Simulation summary

GGA-PBEsol gives tetragonal ordered SrZr0.5Ti0.5O3 in P4mm, No. 99 (P = 4 GPa) a theoretical energy gap of 2.56 eV.